Relaxed structures from a DFT study of interstitial N at the Si core of the Frank partial of vacancy type in SiC (P63mc)

They can include metastable forms and reference structures, such as a clean host or a free molecule. Learned potentials proposed many of the starting structures, and made any amorphous part.

The defect in the perfect supercell (C384NSi384, charge +1, net moment 2 μB), relaxed in r2SCAN:
769
Lattice="15.992 -20.1532 0 15.992 20.1532 0 0 0 12.3107" pbc="T T T"
C 17.764 -15.75 0.003
C 10.658 -13.225 -0.001
C 21.323 -13.233 0
Si 14.212 -12.592 -0.001
Si 19.546 -12.599 0
C 14.216 -10.699 -0.001
C 19.547 -10.705 -0.001
Si 10.662 -10.078 -0.001
Si 15.994 -10.077 -0.001
Si 21.323 -10.081 -0.001
C 15.995 -8.19 -0.001
C 21.324 -8.192 -0.001
Si 12.443 -7.559 -0.001
Si 17.772 -7.56 -0.001
Si 23.1 -7.561 -0.001
C 12.445 -5.665 -0.001
C 17.772 -5.666 -0.001
C 23.1 -5.666 -0.001
Si 15.996 -5.041 -0.001
Si 21.323 -5.042 -0.001
C 5.35 -3.173 0.008
C 15.995 -3.153 -0.001
C 21.321 -3.153 -0.001
Si 14.221 -2.521 -0.001
Si 19.545 -2.522 -0.001
C 14.219 -0.626 -0.001
C 19.541 -0.627 -0.001
Si 15.994 -0.002 -0.001
Si 21.315 -0.003 -0.001
C 15.992 1.886 -0.001
C 21.317 1.886 -0.001
Si 12.444 2.518 -0.001
Si 17.768 2.517 -0.001
Si 23.092 2.518 -0.001
C 7.11 4.411 -0.001
C 12.44 4.413 -0.001
C 17.768 4.412 -0.001
C 23.095 4.413 -0.001
Si 10.665 5.037 -0.001
Si 15.992 5.035 -0.001
Si 21.319 5.035 -0.001
C 10.662 6.925 -0.001
C 15.992 6.925 -0.001
Si 8.886 7.555 -0.001
Si 14.215 7.555 -0.001
C 8.885 9.45 -0.001
C 14.216 9.451 -0.001
Si 10.661 10.073 -0.001
C 10.662 11.963 -0.001
Si 12.437 12.593 -0.001
C 12.439 14.491 -0.001
C 17.781 14.487 0.006
C 16.01 16.974 0.009
Si 14.21 17.642 0.004
Si 15.075 -17.603 1.538
C 15.091 -15.721 1.538
Si 13.315 -15.104 1.538
Si 18.653 -15.119 1.538
C 13.322 -13.22 1.538
C 18.656 -13.232 1.538
Si 11.545 -12.592 1.538
Si 16.88 -12.596 1.538
C 11.549 -10.699 1.538
C 16.882 -10.702 1.538
C 22.212 -10.705 1.538
Si 7.999 -10.083 1.538
Si 13.328 -10.077 1.538
Si 18.659 -10.08 1.538
C 8.002 -8.194 1.538
C 13.33 -8.189 1.538
C 18.659 -8.192 1.538
C 23.989 -8.191 1.538
Si 9.781 -7.562 1.538
Si 15.107 -7.559 1.538
Si 20.436 -7.561 1.538
Si 25.765 -7.56 1.538
C 9.784 -5.668 1.538
C 15.108 -5.665 1.538
C 20.436 -5.666 1.538
C 25.765 -5.664 1.538
Si 8.013 -5.049 1.538
Si 13.333 -5.041 1.538
Si 18.659 -5.042 1.538
Si 23.986 -5.041 1.538
N 2.773 -3.302 1.538
C 8.014 -3.159 1.538
C 13.333 -3.153 1.538
C 18.658 -3.153 1.538
C 23.985 -3.152 1.538
C 29.318 -3.143 1.538
Si 6.251 -2.527 1.538
Si 11.56 -2.522 1.538
Si 16.883 -2.521 1.538
Si 22.207 -2.521 1.538
Si 27.53 -2.516 1.538
C 1.473 -1.041 1.539
C 6.257 -0.633 1.538
C 11.559 -0.627 1.538
C 16.88 -0.627 1.538
C 22.202 -0.627 1.538
C 27.505 -0.622 1.538
C 0.304 -0.335 1.539
Si 2.928 -0.013 1.538
Si 8.029 -0.003 1.538
Si 13.334 -0.002 1.538
Si 18.655 -0.003 1.538
Si 23.974 -0.001 1.538
Si 29.266 0.006 1.538
C 2.661 1.848 1.538
C 8.007 1.885 1.538
C 13.33 1.887 1.538
C 18.655 1.886 1.538
C 23.979 1.887 1.538
C 29.301 1.894 1.538
Si 4.453 2.516 1.538
Si 9.784 2.519 1.538
Si 15.106 2.518 1.538
Si 20.43 2.517 1.538
Si 25.753 2.521 1.538
C 4.44 4.405 1.538
C 9.776 4.412 1.538
C 15.104 4.413 1.538
C 20.432 4.412 1.538
C 25.759 4.415 1.538
Si 8 5.037 1.538
Si 13.328 5.036 1.538
Si 18.656 5.035 1.538
Si 23.983 5.037 1.538
C 7.997 6.923 1.538
C 13.327 6.925 1.538
C 18.657 6.924 1.538
C 23.986 6.925 1.538
Si 6.22 7.554 1.538
Si 11.55 7.555 1.538
Si 16.88 7.553 1.538
Si 22.21 7.553 1.538
C 11.55 9.45 1.538
C 16.882 9.45 1.538
C 22.213 9.448 1.538
Si 7.997 10.073 1.538
Si 13.326 10.071 1.538
Si 18.66 10.064 1.538
C 13.326 11.961 1.538
C 18.665 11.958 1.538
Si 15.101 12.584 1.538
Si 20.453 12.564 1.538
C 15.102 14.479 1.538
C 20.47 14.459 1.538
Si 18.71 15.012 1.538
Si 13.323 15.114 1.538
Si 16.982 17.418 1.538
C 15.947 -18.189 3.116
Si 17.755 -17.646 3.083
C 17.764 -15.75 3.074
Si 15.984 -15.11 3.08
C 10.658 -13.225 3.077
C 15.991 -13.225 3.078
C 21.323 -13.233 3.076
Si 14.212 -12.592 3.077
Si 19.546 -12.599 3.077
C 8.885 -10.703 3.077
C 14.216 -10.699 3.077
C 19.547 -10.705 3.077
Si 10.662 -10.078 3.077
Si 15.994 -10.077 3.077
Si 21.323 -10.081 3.077
C 10.665 -8.19 3.077
C 15.995 -8.19 3.077
C 21.324 -8.192 3.077
Si 7.119 -7.569 3.078
Si 12.443 -7.559 3.077
Si 17.772 -7.56 3.077
Si 23.1 -7.561 3.077
C 7.124 -5.674 3.078
C 12.445 -5.665 3.077
C 17.772 -5.665 3.077
C 23.1 -5.666 3.077
Si 5.356 -5.064 3.083
Si 10.672 -5.043 3.078
Si 15.996 -5.041 3.077
Si 21.323 -5.042 3.077
Si 26.651 -5.04 3.077
C 5.35 -3.173 3.068
C 10.672 -3.154 3.078
C 15.995 -3.153 3.077
C 21.321 -3.153 3.077
C 26.65 -3.15 3.077
Si 3.605 -2.542 3.097
Si 8.901 -2.523 3.079
Si 14.221 -2.521 3.077
Si 19.545 -2.522 3.077
Si 24.869 -2.52 3.077
C 3.663 -0.657 3.113
C 8.902 -0.629 3.081
C 14.219 -0.626 3.077
C 19.542 -0.627 3.077
C 24.858 -0.626 3.078
C 30.09 -0.618 3.126
Si 5.411 -0.005 3.1
Si 10.677 -0.002 3.078
Si 15.994 -0.002 3.077
Si 21.315 -0.003 3.077
Si 26.626 0.001 3.082
C 5.343 1.88 3.078
C 10.668 1.886 3.078
C 15.992 1.886 3.077
C 21.317 1.886 3.077
C 26.64 1.89 3.079
Si 7.121 2.519 3.078
Si 12.444 2.518 3.077
Si 17.768 2.517 3.077
Si 23.092 2.518 3.077
Si 28.413 2.527 3.082
C 7.11 4.411 3.077
C 12.44 4.413 3.077
C 17.768 4.412 3.077
C 23.095 4.413 3.077
C 28.423 4.421 3.079
Si 5.332 5.034 3.078
Si 10.665 5.037 3.077
Si 15.992 5.035 3.077
Si 21.319 5.035 3.077
Si 26.645 5.041 3.077
C 10.662 6.925 3.077
C 15.992 6.925 3.077
C 21.321 6.924 3.077
Si 8.886 7.555 3.077
Si 14.215 7.555 3.077
Si 19.545 7.552 3.077
Si 24.874 7.556 3.077
C 8.885 9.45 3.077
C 19.547 9.448 3.078
C 14.216 9.451 3.077
Si 10.662 10.074 3.077
Si 15.992 10.069 3.077
Si 21.327 10.065 3.079
C 10.662 11.963 3.077
C 15.995 11.962 3.077
C 21.331 11.954 3.081
Si 12.437 12.593 3.077
Si 17.773 12.578 3.078
C 12.439 14.491 3.076
C 17.781 14.487 3.07
Si 15.984 15.084 3.082
C 16.01 16.974 3.067
Si 14.21 17.642 3.071
Si 31.792 0.113 3.198
Si 15.071 -17.586 4.647
C 15.087 -15.708 4.63
Si 13.311 -15.099 4.62
Si 18.655 -15.12 4.614
C 13.32 -13.217 4.617
C 18.656 -13.232 4.615
Si 11.544 -12.59 4.616
Si 16.88 -12.594 4.616
C 11.549 -10.698 4.616
C 16.882 -10.701 4.616
C 22.212 -10.705 4.615
Si 7.999 -10.082 4.617
Si 13.328 -10.076 4.616
Si 18.659 -10.079 4.615
C 8.002 -8.193 4.618
C 13.33 -8.189 4.616
C 18.66 -8.191 4.615
C 23.989 -8.192 4.615
Si 9.78 -7.561 4.617
Si 15.107 -7.558 4.616
Si 20.436 -7.561 4.615
Si 25.765 -7.56 4.616
C 9.782 -5.667 4.617
C 15.108 -5.665 4.616
C 20.436 -5.666 4.615
C 25.765 -5.665 4.616
Si 8.01 -5.047 4.618
Si 13.333 -5.041 4.616
Si 18.659 -5.041 4.615
Si 23.986 -5.042 4.616
C 2.667 -3.152 4.592
C 8.008 -3.158 4.615
C 13.333 -3.153 4.616
C 18.658 -3.153 4.615
C 23.985 -3.153 4.616
C 29.323 -3.152 4.613
Si 6.24 -2.526 4.623
Si 11.56 -2.521 4.617
Si 16.883 -2.521 4.615
Si 22.207 -2.521 4.616
Si 27.533 -2.519 4.618
C 0.866 -0.61 4.588
C 6.261 -0.634 4.635
C 11.559 -0.627 4.618
C 16.88 -0.627 4.615
C 22.201 -0.627 4.616
C 27.494 -0.624 4.634
Si 2.666 -0.004 4.602
Si 8.027 -0.003 4.626
Si 13.335 -0.002 4.616
Si 18.655 -0.003 4.615
Si 23.973 -0.001 4.617
C 2.665 1.878 4.611
C 8.005 1.884 4.617
C 13.33 1.887 4.616
C 18.654 1.886 4.615
C 23.978 1.888 4.616
C 29.295 1.9 4.628
Si 4.446 2.514 4.615
Si 9.782 2.519 4.617
Si 15.106 2.518 4.616
Si 20.429 2.517 4.615
Si 25.751 2.522 4.617
C 4.441 4.407 4.615
C 9.776 4.412 4.616
C 15.104 4.413 4.616
C 20.431 4.412 4.615
C 25.758 4.416 4.616
Si 7.999 5.036 4.617
Si 13.328 5.036 4.616
Si 18.655 5.035 4.616
Si 23.982 5.037 4.616
C 7.997 6.923 4.616
C 13.327 6.925 4.616
C 18.656 6.925 4.616
C 23.985 6.926 4.616
Si 6.22 7.554 4.616
Si 11.55 7.555 4.616
Si 16.88 7.554 4.616
Si 22.21 7.553 4.617
C 22.213 9.448 4.617
C 11.55 9.45 4.616
C 16.881 9.45 4.616
Si 7.997 10.073 4.616
Si 13.326 10.072 4.616
Si 18.658 10.069 4.617
C 13.327 11.963 4.615
C 18.661 11.962 4.617
Si 15.102 12.587 4.619
Si 20.44 12.585 4.617
C 15.105 14.482 4.62
C 20.441 14.485 4.615
Si 13.324 15.112 4.617
Si 18.665 15.103 4.617
Si 16.876 17.644 4.599
Si 29.247 0.009 4.653
C 3.55 -0.628 6.149
C 15.996 17.01 6.146
C 15.981 -18.257 6.157
Si 17.763 -17.635 6.155
C 17.764 -15.742 6.153
Si 15.987 -15.102 6.16
C 10.657 -13.223 6.155
C 15.992 -13.219 6.157
C 21.322 -13.232 6.154
Si 14.213 -12.59 6.155
Si 19.546 -12.599 6.154
C 8.885 -10.702 6.155
C 14.216 -10.698 6.155
C 19.547 -10.705 6.154
Si 10.662 -10.077 6.155
Si 15.994 -10.076 6.154
Si 21.323 -10.081 6.154
C 10.665 -8.189 6.155
C 15.995 -8.189 6.154
C 21.324 -8.193 6.154
Si 7.113 -7.562 6.155
Si 12.443 -7.558 6.155
Si 17.772 -7.559 6.154
Si 23.1 -7.561 6.154
C 7.113 -5.666 6.154
C 12.444 -5.664 6.155
C 17.772 -5.665 6.154
C 23.1 -5.666 6.154
Si 5.339 -5.045 6.156
Si 10.67 -5.042 6.155
Si 15.996 -5.041 6.154
Si 21.323 -5.042 6.154
Si 26.651 -5.042 6.155
C 5.334 -3.154 6.152
C 10.669 -3.154 6.155
C 15.996 -3.153 6.154
C 21.321 -3.154 6.154
C 26.651 -3.153 6.155
Si 3.561 -2.518 6.153
Si 8.897 -2.522 6.157
Si 14.221 -2.521 6.155
Si 19.544 -2.522 6.154
Si 24.869 -2.521 6.155
C 8.902 -0.629 6.162
C 14.22 -0.626 6.154
C 19.54 -0.627 6.154
C 24.853 -0.626 6.16
C 30.192 -0.62 6.158
Si 5.338 -0.004 6.155
Si 10.676 -0.002 6.158
Si 15.995 -0.002 6.154
Si 21.313 -0.003 6.154
Si 26.62 0.002 6.165
Si 31.97 0.008 6.159
C 5.332 1.882 6.154
C 10.667 1.886 6.156
C 15.993 1.886 6.154
C 21.315 1.886 6.154
C 26.635 1.891 6.159
Si 7.113 2.516 6.155
Si 12.444 2.518 6.155
Si 17.768 2.517 6.154
Si 23.089 2.519 6.154
Si 28.407 2.531 6.161
C 7.108 4.409 6.154
C 12.44 4.413 6.155
C 17.768 4.412 6.154
C 23.093 4.414 6.154
C 28.418 4.423 6.158
Si 5.331 5.034 6.154
Si 10.664 5.036 6.155
Si 15.992 5.036 6.154
Si 21.318 5.036 6.154
Si 26.642 5.043 6.156
C 10.662 6.925 6.155
C 15.992 6.925 6.154
C 21.32 6.925 6.155
Si 8.885 7.555 6.155
Si 14.215 7.555 6.155
Si 19.544 7.554 6.155
Si 24.873 7.557 6.155
C 8.885 9.449 6.154
C 14.216 9.451 6.154
C 19.547 9.451 6.155
Si 10.662 10.074 6.154
Si 15.992 10.072 6.155
Si 21.324 10.071 6.155
C 10.662 11.963 6.154
C 15.995 11.963 6.156
C 21.326 11.962 6.155
Si 12.438 12.593 6.155
Si 17.77 12.591 6.155
C 12.439 14.489 6.155
C 17.772 14.491 6.152
Si 15.993 15.116 6.154
Si 14.21 17.637 6.153
Si 15.091 -17.625 7.693
C 15.096 -15.732 7.693
Si 13.318 -15.107 7.693
Si 18.656 -15.117 7.693
C 13.324 -13.221 7.693
C 18.657 -13.23 7.693
Si 11.547 -12.593 7.693
Si 16.882 -12.589 7.693
C 11.551 -10.699 7.693
C 16.883 -10.698 7.693
C 22.212 -10.706 7.693
Si 7.997 -10.08 7.693
Si 13.328 -10.075 7.693
Si 18.66 -10.078 7.693
C 7.999 -8.19 7.693
C 13.33 -8.188 7.693
C 18.66 -8.191 7.693
C 23.989 -8.192 7.693
Si 9.778 -7.559 7.693
Si 15.107 -7.558 7.693
Si 20.436 -7.56 7.693
Si 25.764 -7.561 7.693
C 9.778 -5.664 7.693
C 15.108 -5.664 7.693
C 20.436 -5.666 7.693
C 25.765 -5.666 7.693
Si 8.004 -5.043 7.693
Si 13.333 -5.041 7.693
Si 18.659 -5.041 7.693
Si 23.986 -5.043 7.693
C 2.666 -3.151 7.693
C 8.001 -3.153 7.693
C 13.333 -3.153 7.693
C 18.658 -3.153 7.693
C 23.984 -3.154 7.693
C 29.319 -3.149 7.693
Si 6.227 -2.522 7.693
Si 11.56 -2.521 7.693
Si 16.883 -2.521 7.693
Si 22.206 -2.522 7.693
Si 27.536 -2.519 7.693
C 0.883 -0.621 7.693
C 6.222 -0.629 7.693
C 11.563 -0.627 7.693
C 16.88 -0.627 7.693
C 22.196 -0.627 7.693
C 27.527 -0.623 7.693
Si 2.663 0 7.693
Si 8.006 -0.003 7.693
Si 13.336 -0.002 7.693
Si 18.655 -0.003 7.693
Si 23.965 -0.001 7.693
Si 29.301 0.006 7.693
C 2.663 1.885 7.693
C 7.999 1.884 7.693
C 13.331 1.887 7.693
C 18.654 1.886 7.693
C 23.974 1.888 7.693
C 29.305 1.895 7.693
Si 4.442 2.516 7.693
Si 9.778 2.517 7.693
Si 15.106 2.518 7.693
Si 20.429 2.517 7.693
Si 25.746 2.524 7.693
C 4.441 4.409 7.693
C 9.774 4.411 7.693
C 15.104 4.413 7.693
C 20.431 4.412 7.693
C 25.754 4.418 7.693
Si 7.998 5.035 7.693
Si 13.328 5.036 7.693
Si 18.655 5.035 7.693
Si 23.979 5.039 7.693
C 7.996 6.923 7.693
C 13.327 6.925 7.693
C 18.656 6.925 7.693
C 23.984 6.927 7.693
Si 6.219 7.554 7.693
Si 11.551 7.556 7.693
Si 16.88 7.554 7.693
Si 22.209 7.555 7.693
C 11.551 9.451 7.693
C 16.882 9.45 7.693
C 22.212 9.451 7.693
Si 7.996 10.073 7.693
Si 13.327 10.074 7.693
Si 18.658 10.072 7.693
C 13.329 11.965 7.693
C 18.66 11.964 7.693
Si 15.104 12.595 7.693
Si 20.438 12.591 7.693
C 15.107 14.494 7.693
C 20.438 14.488 7.693
Si 13.325 15.114 7.693
Si 18.662 15.111 7.693
Si 16.878 17.637 7.693
C 15.981 -18.257 9.229
Si 17.763 -17.635 9.232
C 17.764 -15.742 9.234
Si 15.987 -15.102 9.227
C 10.657 -13.223 9.232
C 15.992 -13.219 9.23
C 21.322 -13.232 9.233
Si 14.213 -12.59 9.232
Si 19.546 -12.599 9.233
C 8.885 -10.702 9.231
C 14.216 -10.698 9.232
C 19.547 -10.705 9.232
Si 10.662 -10.077 9.232
Si 15.994 -10.076 9.232
Si 21.323 -10.081 9.232
C 10.665 -8.189 9.231
C 15.995 -8.189 9.232
C 21.324 -8.193 9.232
Si 7.113 -7.562 9.232
Si 12.443 -7.558 9.232
Si 17.772 -7.559 9.232
Si 23.1 -7.561 9.232
C 7.113 -5.666 9.232
C 12.444 -5.664 9.232
C 17.772 -5.665 9.232
C 23.1 -5.666 9.232
Si 5.339 -5.045 9.231
Si 10.67 -5.042 9.231
Si 15.996 -5.041 9.232
Si 21.323 -5.042 9.232
Si 26.651 -5.042 9.231
C 5.334 -3.154 9.235
C 10.669 -3.154 9.232
C 15.996 -3.153 9.232
C 21.321 -3.154 9.232
C 26.651 -3.153 9.231
Si 3.561 -2.518 9.234
Si 8.897 -2.522 9.23
Si 14.221 -2.521 9.232
Si 19.544 -2.522 9.232
Si 24.869 -2.521 9.231
C 3.55 -0.628 9.238
C 8.902 -0.629 9.225
C 14.22 -0.626 9.232
C 19.54 -0.627 9.232
C 24.853 -0.626 9.226
C 30.192 -0.62 9.229
Si 5.338 -0.004 9.232
Si 10.676 -0.002 9.229
Si 15.995 -0.002 9.232
Si 21.313 -0.003 9.232
Si 26.62 0.002 9.221
Si 31.97 0.008 9.228
C 5.332 1.882 9.233
C 10.667 1.886 9.231
C 15.993 1.886 9.232
C 21.315 1.886 9.232
C 26.635 1.891 9.227
Si 7.113 2.516 9.232
Si 12.444 2.518 9.232
Si 17.768 2.517 9.232
Si 23.089 2.519 9.232
Si 28.407 2.531 9.225
C 7.108 4.409 9.233
C 12.44 4.413 9.232
C 17.768 4.412 9.232
C 23.093 4.414 9.232
C 28.418 4.423 9.229
Si 5.331 5.034 9.232
Si 10.664 5.036 9.232
Si 15.992 5.035 9.232
Si 21.318 5.036 9.232
Si 26.642 5.043 9.231
C 10.662 6.925 9.232
C 15.992 6.925 9.232
C 21.32 6.925 9.232
Si 8.885 7.555 9.232
Si 14.215 7.555 9.232
Si 19.544 7.554 9.232
Si 24.873 7.557 9.231
C 8.885 9.449 9.232
C 14.216 9.451 9.232
C 19.546 9.451 9.232
Si 10.662 10.073 9.232
Si 15.992 10.072 9.231
Si 21.324 10.071 9.231
C 10.662 11.963 9.232
C 15.995 11.963 9.231
C 21.326 11.962 9.231
Si 12.437 12.593 9.232
Si 17.77 12.591 9.231
C 12.439 14.489 9.232
C 17.772 14.491 9.234
Si 15.993 15.116 9.232
C 15.996 17.01 9.24
Si 14.21 17.637 9.233
Si 15.071 -17.586 10.741
Si 29.247 0.009 10.734
C 15.087 -15.709 10.758
Si 13.312 -15.1 10.766
Si 18.655 -15.12 10.773
C 13.32 -13.217 10.77
C 18.656 -13.232 10.772
Si 11.545 -12.591 10.771
Si 16.88 -12.594 10.771
C 11.549 -10.698 10.771
C 16.882 -10.701 10.771
C 22.212 -10.705 10.771
Si 7.999 -10.082 10.77
Si 13.328 -10.076 10.771
Si 18.659 -10.079 10.771
C 8.002 -8.193 10.769
C 13.33 -8.189 10.771
C 18.66 -8.191 10.771
C 23.989 -8.192 10.771
Si 9.78 -7.561 10.77
Si 15.107 -7.558 10.771
Si 20.436 -7.561 10.771
Si 25.764 -7.56 10.771
C 9.782 -5.667 10.77
C 15.108 -5.665 10.771
C 20.436 -5.666 10.771
C 25.765 -5.665 10.771
Si 8.01 -5.047 10.769
Si 13.333 -5.041 10.771
Si 18.659 -5.042 10.771
Si 23.986 -5.042 10.771
C 2.667 -3.152 10.795
C 8.007 -3.158 10.772
C 13.333 -3.153 10.771
C 18.658 -3.153 10.771
C 23.985 -3.153 10.77
C 29.323 -3.152 10.773
Si 6.24 -2.526 10.764
Si 11.559 -2.521 10.77
Si 16.883 -2.521 10.771
Si 22.207 -2.521 10.771
Si 27.533 -2.519 10.768
C 0.866 -0.61 10.799
C 6.261 -0.634 10.752
C 11.559 -0.627 10.769
C 16.88 -0.627 10.771
C 22.201 -0.627 10.77
C 27.493 -0.624 10.752
Si 2.666 -0.004 10.785
Si 8.027 -0.003 10.761
Si 13.334 -0.002 10.77
Si 18.655 -0.003 10.771
Si 23.973 -0.001 10.769
C 2.665 1.878 10.776
C 8.005 1.885 10.769
C 13.33 1.886 10.771
C 18.654 1.886 10.771
C 23.978 1.888 10.77
C 29.295 1.9 10.758
Si 4.446 2.514 10.772
Si 9.782 2.519 10.77
Si 15.106 2.518 10.771
Si 20.429 2.517 10.771
Si 25.751 2.522 10.769
C 4.441 4.407 10.772
C 9.776 4.412 10.771
C 15.104 4.413 10.771
C 20.431 4.412 10.771
C 25.758 4.416 10.77
Si 7.999 5.036 10.77
Si 13.328 5.036 10.771
Si 18.655 5.035 10.771
Si 23.982 5.037 10.771
C 7.997 6.923 10.771
C 13.327 6.925 10.771
C 18.656 6.925 10.771
C 23.985 6.926 10.771
Si 6.22 7.554 10.771
Si 11.55 7.555 10.771
Si 16.88 7.554 10.771
Si 22.21 7.553 10.77
C 22.213 9.448 10.769
C 11.55 9.45 10.771
C 16.881 9.45 10.77
Si 7.996 10.073 10.771
Si 13.326 10.072 10.771
Si 18.658 10.069 10.77
C 13.327 11.962 10.771
C 18.661 11.962 10.77
Si 15.102 12.587 10.767
Si 20.44 12.586 10.769
C 15.105 14.482 10.767
C 20.441 14.485 10.772
Si 13.324 15.112 10.77
Si 18.665 15.103 10.769
Si 16.876 17.644 10.788
Si 31.792 0.112 12.189
C 15.947 -18.19 12.272
Si 17.755 -17.646 12.304
Si 15.984 -15.11 12.307
C 15.991 -13.225 12.309
C 8.885 -10.703 12.309
C 10.665 -8.19 12.309
Si 7.119 -7.569 12.308
C 7.124 -5.674 12.309
Si 5.356 -5.063 12.304
Si 10.672 -5.043 12.309
Si 26.651 -5.04 12.309
C 10.672 -3.154 12.309
C 26.65 -3.15 12.309
Si 3.604 -2.542 12.289
Si 8.901 -2.523 12.308
Si 24.869 -2.52 12.309
C 3.663 -0.657 12.273
C 8.902 -0.629 12.306
C 24.858 -0.626 12.308
C 30.09 -0.619 12.261
Si 5.411 -0.005 12.287
Si 10.677 -0.002 12.308
Si 26.626 0.001 12.305
C 5.343 1.88 12.309
C 10.668 1.886 12.309
C 26.64 1.89 12.308
Si 7.121 2.519 12.309
Si 28.413 2.527 12.305
C 28.423 4.42 12.308
Si 5.332 5.034 12.309
Si 26.645 5.041 12.309
C 21.321 6.924 12.309
Si 19.545 7.552 12.309
Si 24.874 7.556 12.309
C 19.547 9.448 12.309
Si 15.992 10.069 12.309
Si 21.327 10.065 12.307
C 15.995 11.962 12.309
C 21.331 11.954 12.306
Si 17.773 12.578 12.308
Si 15.984 15.084 12.304
